1. scandium and vanadium co-doped o-HfO2 (Pbcn), dopant contents 6.25% Sc and 6.25% V of cation sites, fully relaxed, single Hf28Sc2V2O64 SQS: r2SCAN+rVV10 Bader charge of Sc (average) 2.14 e, Bader charge of Hf (average) 2.73 e, Bader charge of V (average) 2.39 e, Bader charge of O (average) -1.34 e